{"formula": "AlMgRh₂", "sg": "P4/mmm, tetragonal", "xc": "DFT (r2SCAN)", "states at the Fermi level [per eV per atom]": 0.27}
{"formula": "A15 Mo3Ga", "sg": "Pm-3n", "xc": "DFT (r2SCAN)", "states at the Fermi level [per eV per atom]": 0.44}
{"formula": "Al₂AuPtTi₂", "sg": "P6̄m2, hexagonal", "xc": "DFT (r2SCAN)", "states at the Fermi level [per eV per atom]": 0.43}
{"formula": "La2CoIr4P3", "sg": "P-4m2", "xc": "DFT (r2SCAN)", "states at the Fermi level [per eV per atom]": 0.44}
{"formula": "ordered SrGe₀.₅Si₀.₅", "sg": "Amm2, orthorhombic", "xc": "DFT (r2SCAN)", "states at the Fermi level [per eV per atom]": 0.27}
{"formula": "MnO₆RhTe", "sg": "P3̄1c, trigonal", "xc": "r2SCAN+U", "states at the Fermi level [per eV per atom]": 0.34}
{"formula": "Pd₃Sr₃Zn", "sg": "Cmcm, orthorhombic", "xc": "DFT (r2SCAN)", "states at the Fermi level [per eV per atom]": 0.42}
{"formula": "Zr3Cu4Ge2", "sg": "P-62m", "xc": "DFT (r2SCAN)", "states at the Fermi level [per eV per atom]": 0.36}
{"formula": "Fe₃MgMn₃P₄", "sg": "P6̄m2, hexagonal", "xc": "DFT (r2SCAN)", "states at the Fermi level [per eV per atom]": 0.29}
{"formula": "AsB₃Rh₆", "sg": "P2₁/m, monoclinic", "xc": "DFT (r2SCAN)", "states at the Fermi level [per eV per atom]": 0.45}
{"formula": "Ba₄FO₃", "sg": "Pm3̄m, cubic", "xc": "DFT (r2SCAN)", "states at the Fermi level [per eV per atom]": 0.24}
{"formula": "Bi₂CSc₆", "sg": "Fm3̄m, cubic", "xc": "DFT (r2SCAN)", "states at the Fermi level [per eV per atom]": 0.58}